## CdC6 (P6/mmm), under 1.5 GPa pressure
PBE results
a: 4.261 angstrom
unit-cell edge length c: 6.870 angstrom
density ρ: 2.836 g/cm³
average nearest-neighbor distance: 1.746 angstrom
volumetric strain: -18.21 %

## RuCuAl4 (P4/nmm)
PBE results
a: 4.135 angstrom
unit-cell edge length c: 11.64 angstrom
density ρ: 4.550 g/cm³
average nearest-neighbor distance: 2.521 angstrom
shortest Cu–X distance (X in the first shell): 2.506 angstrom
longest Cu bond length in the first coordination shell: 2.549 angstrom